First-principles data

| compound | symmetry | case | theory | remark | result |
|---|---|---|---|---|---|
| MnFe2Pt | R-3m | - | PBEsol | not the ground state | lowest zone-center optical phonon frequency (negative if imaginary) 76.47 1/cm |
| ZnAlBO4 | I-4 | at a pressure of 4 GPa | r2SCAN | - | atomic volume 10 A^3/atom |